Q: What does DFT (LDA) give for Y₄SeS₃Cl₄ [No. 42] (remark: doubtful)?
A: The directional harmonic mean hole mass ⟨1/m_h*⟩⁻¹ is 0.560 m0.

Task: estimate the DFT (LDA) result for Sr2ZrPbO6 [P21/c] (remark: doubtful).
Answer: directional harmonic mean hole mass ⟨1/m_h*⟩⁻¹ 1.917 m0

Q: What does DFT-r2SCAN give for NaTlFe2Te4 [C2] (remark: doubtful: it relaxed to a cell whose proportions differ from the given one's by over 8%)?
A: The directional harmonic mean hole mass ⟨1/m_h*⟩⁻¹ is 0.647 m0 and the maximum local spin moment is 3.372 μB.

Q: What does DFT-r2SCAN give for CsNO3 [R32] (remark: doubtful)?
A: The directional harmonic mean hole mass ⟨1/m_h*⟩⁻¹ is 5.357 m0.

Task: estimate the MGGAC result for RbBaBi [No. 129] (remark: doubtful).
Answer: directional harmonic mean hole mass ⟨1/m_h*⟩⁻¹ 1.195 m0

Q: What does DFT-PBEsol give for LiYTe₂ [No. 166]?
A: The directional harmonic mean hole mass ⟨1/m_h*⟩⁻¹ is 0.465 m0, the Hill-averaged shear modulus G_H is 22.45 GPa, the polycrystalline Young's modulus (Hill) is 56.00 GPa, the elastic stiffness constant C11 is 74.91 GPa and the elastic stiffness constant C12 is 20.90 GPa.

Q: What does MN15-L give for BaMgBiF [No. 129] (remark: doubtful)?
A: The directional harmonic mean hole mass ⟨1/m_h*⟩⁻¹ is 0.379 m0.

Q: What does rSCAN give for CsRb₂I₃ [No. 164]?
A: The directional harmonic mean hole mass ⟨1/m_h*⟩⁻¹ is 1.245 m0.

Task: estimate the DFT (LDA) result for BaSr2Sb2 [P-3m1] (remark: doubtful: the gap is so narrow that the bands may be inverted).
Answer: directional harmonic mean hole mass ⟨1/m_h*⟩⁻¹ 0.224 m0

Q: What does LAK give for AgAlTe₂ [No. 115]?
A: The directional harmonic mean hole mass ⟨1/m_h*⟩⁻¹ is 0.314 m0.

Q: What does DFT-r2SCAN give for Zn₃In₃As₂PTe₃ [No. 8]?
A: The directional harmonic mean hole mass ⟨1/m_h*⟩⁻¹ is 0.484 m0, the highest Gamma-point phonon wavenumber of the calculated cell is 316.6 cm-1 and the formation energy referenced to the R3m phases of ZnInAsTe and ZnInPTe is -0.001 meV/atom.

Task: estimate the AK13 result for ScAlWO6 [P312] (remark: doubtful).
Answer: directional harmonic mean hole mass ⟨1/m_h*⟩⁻¹ 2.273 m0